DFT results

## strained Si(001)-2x1:H (+1.5% in-plane, negative for compression), neutral Pb atom on Si's site, 2.44 nm² cell
ωB97M-V//r²SCAN+rVV10 results
remark: r2SCAN+rVV10 missed its lab check
ΔE_seg (L9 → L1, surface layer), <0 favourable: 0.01 eV
E_seg, 9th → 2nd layer (negative if favorable): -0.24 eV
third-layer segregation energy between the dimer rows, referenced to the ninth layer, negative if favourable: -0.36 eV
E(layer 3, under a dimer row) − E(layer 9): 0.15 eV
segregation energy from the ninth to the fourth atomic layer (between the dimer rows), negative if favourable: -0.26 eV
energy change on moving the atom from the ninth to the fourth layer, beneath a dimer row: 0.20 eV

## H-terminated C(001)-2×1 diamond, neutral Si atom on C's site, 1.01 nm² cell
r²SCAN+rVV10 results
remark: this method missed its lab check
ΔE_seg (L9 → L1, surface layer), <0 favourable: -3.16 eV
E_seg, 9th → 2nd layer (negative if favorable): -2.08 eV
third-layer segregation energy between the dimer rows, referenced to the ninth layer, negative if favourable: -1.89 eV
E(layer 3, under a dimer row) − E(layer 9): 0.23 eV
segregation energy from the ninth to the fourth atomic layer (between the dimer rows), negative if favourable: -1.07 eV
energy change on moving the atom from the ninth to the fourth layer, beneath a dimer row: 0.79 eV